Calculated properties

formula & symmetry & functional & result \\
\hline
Zn3(BO3)(PO4) & Cm & HSE06 & calculated E$_g$^dir 5.42 eV; calculated band gap with SOC 5.31 eV \\
KLiPuO$_3$ & P2$_1$/m & r²SCAN+U & average volume per atom 16.0 Å^3/atom \\